Computed values

Task: estimate the HSE06 hybrid DFT result for Al on Si's site next to interstitial F in α-quartz SiO2 (P3221) (net spin 1 μB at charge -1 and 0 μB at charge -2) (remark: it has rearranged away from the named sites; the pair isn't bound at some charges).
Answer: ε(2−/−) − E_v 3.54 eV and E_c − ε(2−/−) 4.28 eV

Q: What does B2GP-PLYP-D3(BJ)//ωB97X-D3(BJ) give for the gas-phase ion-pair formation e⁻ + SeH(hmds) → SeH⁻ + hmds⁺ (rearranged) + e⁻ (hmds: bis(trimethylsilyl)amido) (remark: not checked against measurements)?
A: The thermochemical threshold E_th(0 K) is 6.08 eV.

Q: What does DFT (PBEsol) give for the band of the O-H stretch of weakly hydrogen-bonded OH bonded to Ga and In (one mode per cell) at the reacting site after the step O-SiH2(NEt2)* + H2O → O-SiH2(OH)* + HNEt2 (earlier: SiH2(NEt2)2 binds at O-H and loses NEt2 as HNEt2) on a-InGaZnO4 (6.9 OH/nm²) (1.2 nm² surface cell) (remark: not checked against measurements; one small patch, and a learned potential made the glass; the product may have lower forms; rough, from few k-points)?
A: The absolute IR intensity A per cell (E ∥ surface, both directions summed) is 240 km/mol.

Task: estimate the ωB97M-V/SMD//B3LYP-D4 result for Si–N bond cleavage in SiH3–NHSiH3 (cluster model of H-rich nitride or polysilazane) by H3PO4 in aqueous solution (extra explicit waters: 3, etchant: 1 M, mechanism: associative) (remark: this method missed its lab check; no saddle was found, so a constrained structure stands in for it).
Answer: first transition-state free energy referenced to the reactants at infinite separation (silicon–oxygen bond formation, 25 °C) 54.0 kJ mol⁻¹